Calculated properties

Q: What does PBE0 give for AlC6N20NaSi8 (P2)?
A: The calculated VBM–CBM gap is 6.43 eV.